Computed values

r2SCAN+U predicts that Ba2NdWO6 (barium neodymium tungsten oxide) [#12] has a net moment without 4f moments of 0.00 μB per formula unit. DFT (r2SCAN) predicts that the Pr-Fe-Tl compound Pr6Fe13Tl [#140] has a net moment without 4f moments of 29.86 μB per formula unit, a magnetisation without 4f moments of 0.88 T and a spin polarisation at Fermi level percent without 4f moments of -51. DFT (r2SCAN) predicts that the Er-Mg compound Er2Mg [#139] has a net moment without 4f moments of 1.06 μB per formula unit, a magnetisation without 4f moments of 0.15 T and a spin polarisation at Fermi level percent without 4f moments of -15. r2SCAN+rVV10 predicts that Tl3Ho3PaS8 (thallium holmium protactinium sulfide) [#166] has a net moment without 4f moments of 0.00 μB per formula unit. DFT (r2SCAN) predicts that NdCoIn5 [P4/mmm] has a net moment without 4f moments of 0.00 μB per formula unit. DFT (r2SCAN) gives NdScNpO6 [P-31c] a net moment without 4f moments of 1 μB per formula unit and a magnetisation without 4f moments of 0.089 T. r2SCAN+U predicts that Ba2ErCu3O6 [P4/mmm] has a net moment without 4f moments of 0.00 μB per formula unit. DFT (r2SCAN) gives PrMnSi [P4/nmm] a net moment without 4f moments of 0.66 μB per formula unit, a magnetisation without 4f moments of 0.12 T and a spin polarisation at Fermi level percent without 4f moments of -13. DFT (r2SCAN) gives PrMgNi4H4 (praseodymium magnesium nickel hydride) [#31] a net moment without 4f moments of 0.00 μB per formula unit. r2SCAN+U gives T′-Pr2CuO4 [I4/mmm] a net moment without 4f moments of 0.00 μB per formula unit. DFT (r2SCAN) gives Tb2Fe17C3 (terbium iron carbide) [#166] a net moment without 4f moments of 41.88 μB per formula unit, a magnetisation without 4f moments of 1.78 T and a spin polarisation at Fermi level percent without 4f moments of 36. DFT (r2SCAN) predicts that Ba4ErRu3O12 (barium erbium ruthenium oxide) [#8] has a net moment without 4f moments of 0.00 μB per formula unit. r2SCAN+U predicts that Ba2DyUO6 (barium dysprosium uranium oxide) [#87] has a net moment without 4f moments of 0.00 μB per formula unit. DFT (r2SCAN) predicts that Rb2PmPuO6 (rubidium promethium plutonium oxide) [#225] has a net moment without 4f moments of 0.00 μB per formula unit. DFT (r2SCAN) predicts that PmAg2PuO6 (promethium silver plutonium oxide) [#148] has a net moment without 4f moments of 0.00 μB per formula unit. DFT (r2SCAN) gives the Pr-Ni-Pb compound Pr5NiPb3 [#193] a net moment without 4f moments of 0.70 μB per formula unit, a magnetisation without 4f moments of 0.029 T and a spin polarisation at Fermi level percent without 4f moments of 35.